DFT results

compound; case; theory; remark; result
interstitial O near the interface of amorphous ZrO2 on amorphous Al2O3; 5.3 Å into the amorphous ZrO2 from interface 1, bonded to 3 Zr at charge +2, bonded to 3 Zr at charge -2; HSE06; "one site in one model; the defect moves or rebonds away from this site; not converged with the cell's size; its depth differs with its charge; this method missed its lab check"; effective correlation energy U (charge +1) -0.47 eV
amorphous Ga-Zn oxide (Ga:Zn = 5:1); "O atom (bonded to 2 Ga and 1 Zn; 2.30 Å from the defect) at interstitial H (charge -1; as H on metal; nearest metals Ga at 1.5 Å, Zn at 2.1 Å, Ga at 2.5 Å, Ga at 2.8 Å and Ga at 2.9 Å)"; HSE06 on r²SCAN geometries; "such values missed their lab check; a learned potential made the glass; usually not the lowest form at this charge"; quadrupole coupling C_Q of ¹⁷O 5.30 MHz